## Hf2PtNiSi2 [R3m]
GGA-PBEsol results
lowest optical phonon frequency at Γ (imaginary shown as negative): 91.09 cm-1

## monoclinic F₃NiO [C2/m]
DFT-LDA results
largest atomic spin magnetic moment: 1.574 μB

## ScZrTaO6 [P42nm], at 10 GPa
DD-RSH-CAM results
calculated energy band gap: 6.01 eV

## CaH2 [Fm-3m], +1% biaxial strain in the (001) plane
HSE results
density: 1.722 g cm⁻³
⟨dNN⟩: 2.362 Å
shortest center-to-vertex distance in the Ca coordination polyhedron: 2.362 Å
longest Ca–neighbour distance in the first coordination sphere: 2.362 Å
perpendicular strain ε⊥ along the (001) normal: -0.366 %
experiment: unstrained CaH2 (distorted PbCl2 type, Pnma): density 1.9 g/cm³

## monoclinic Ni-Au compound NiAu₂ [C2/m], at 4 GPa
GGA-PBEsol results
volume: 14.5 Å³/atom

## tetragonal Ir-Ag compound Ir₈Ag [I4/mmm]
HSE12s results
mean density of states in a window of roughly ±0.2 eV centred on EF: 0.643 states/eV per atom

## monoclinic Pb₇S₆Se₂Sn [P2/m], ε_biax = -1.5% in the (100) plane
r²SCAN results
energy difference ΔE with respect to the unstrained lattice: 4.346 meV/atom
mean biaxial stress (tension positive): -1.688 GPa

## tetragonal Fe-Ir-In compound FeIr₄In₃ [P4/mmm], ε_biax = +1.2% in the (001) plane
GGA-PBEsol results
remark: doubtful
magneto-crystalline anisotropy energy per atom (positive values indicate an easy axis): 0.293 meV/atom
magnetocrystalline anisotropy energy density (positive for an easy axis): 2.963 MJ/m³